{"compound": "NbRh", "space_group": "Pm-3m", "method": "MS2", "density of states within about 0.2 eV of the Fermi level [states/eV per atom]": 1.687, "mean Fermi velocity [10⁵ m/s]": 4.054}
{"compound": "NbVS5", "space_group": "Pnma", "method": "PBEsol", "volume [Å³ per atom]": 30}
{"compound": "YNiZn4", "space_group": "P-6m2, No. 187", "method": "MACE-MPA-0 (machine-learned potential)", "formation energy [eV per atom]": -0.4}
{"compound": "LaSc4P4As", "space_group": "Imm2", "method": "PBEsol", "volume [Å³ per atom]": 20}
{"compound": "ZrPSe", "space_group": "Immm", "method": "r2SCAN+SOC", "density of states within about 0.2 eV of the Fermi level [states/eV per atom]": 0.168}
{"compound": "hexagonal Gd2O3", "space_group": "P-3m1", "system": "-2.4% biaxial strain in the (10-10) plane", "method": "HSE06", "lowest optical phonon at the zone centre (negative if imaginary) [cm⁻¹]": 107.6}
{"compound": "Ce3CrN", "space_group": "Pm-3m, No. 221", "method": "PBEsol", "remark": "doubtful; without LO-TO splitting", "highest zone-center phonon [cm⁻¹]": 392}
{"compound": "Lu6In3PN2", "space_group": "C2/m", "method": "rev-vdW-DF2", "density of states within about 0.4 eV of the Fermi level [states/eV per atom]": 0.407}
{"compound": "Ca4Si2Se7S", "space_group": "Pm, No. 6", "system": "+0.8% biaxial strain in the (100) plane", "method": "PBEsol", "volume [Å³ per atom]": 25}
{"compound": "Al2PAs", "space_group": "P-4m2", "method": "PBEsol on HSE06 bands with spin–orbit coupling", "electron mobility at 300 K (mean over directions) [cm²/(V s)]": 485.2, "electron mobility at 300 K (in the basal plane) [cm²/(V s)]": 515.0, "electron mobility at 300 K (along c) [cm²/(V s)]": 425.6, "electron mobility at 300 K (in the strained plane, on average) [cm²/(V s)]": 470.3, "electron mobility at 300 K (normal to the strained plane) [cm²/(V s)]": 515.0, "hole mobility at 300 K (mean over directions) [cm²/(V s)]": 162.1}
{"compound": "scandium triiodide", "space_group": "R-3, No. 148", "system": "+3% biaxial strain in the (0001) plane", "method": "HSE06+D3", "remark": "without LO-TO splitting", "highest zone-center phonon [cm⁻¹]": 250}
{"compound": "Ba2V2Se2OF2", "space_group": "I4/mmm, No. 139", "system": "+1.5% uniaxial strain along [100]", "method": "PBEsol", "remark": "not the ground state; doubtful: two programs disagree under PBEsol", "magnetic moment [μB per atom]": 0.0}